Computed values

| Formula | Symmetry | Functional | Bulk modulus [GPa] |
|---|---|---|---|
| KAuS2 | P4/mbm, #127 | PBEsol | 27 |
| Ti2SnPtSe8 | P2/m, #10 | rVV10 | 40 |
| ZrMo5 | P4/mmm, #123 | PBEsol | 231 |
| Mg3Y | Pm-3m | PBEsol | 42 |
| Cd4SSe2Te | Pmm2, #25 | PBEsol | 51 |
| stannite Cu2ZnSiS4 | I-42m, #121 | PET-OMAD-S (machine-learned potential) | 88 |
| Sc2Pt2Ni2ZnIn | P-4m2, #115 | MACE-MPA-0 (machine-learned potential) | 132 |
| VWCr2 | Fm-3m, #225 | LDA | 287 |
| Ru2CoAl3 | Cmmm, #65 | SevenNet-l3i5 (machine-learned potential) | 224 |
| V4Cr | R-3m | PBEsol | 212 |
| CdHgZn2Te4 | Cm, #8 | Stillinger-Weber (force field) | 48 |
| ScAsTe | P4/nmm | PBEsol | 80 |
| Al8Sb5As3 | R3 | PBEsol | 57 |
| Ag2ZnSiS2TeSe | Cm, #8 | PBEsol | 59 |
| Hf3CN2 | I4/mmm, #139 | r2SCAN | 277 |
| Ga2GeSe | I-42d, #122 | PET-MAD-S 1.6 (machine-learned potential) | 61 |
| Mn3Co4Sn | I4/mmm | PET-OMat-S (machine-learned potential) | 192 |
| LiNa2BiCl6 | R3, #146 | PBEsol | 24 |
| Sc3SbGa4O12 | P2, #3 | MACE-MPA-0+D3(BJ) (machine-learned potential) | 107 |
| LiY2AuO2Te2 | P-4m2, #115 | PBEsol | 75 |
| PdAuIn4 | P4/mmm | PET-OMat-S (machine-learned potential) | 56 |
| Zr4PdAu | P4/mmm | PET-OMat-S (machine-learned potential) | 114 |
| LuBO3 | Pmmn, #59 | r2SCAN | 153 |
| PtCu | P4/nmm, #129 | PBEsol | 222 |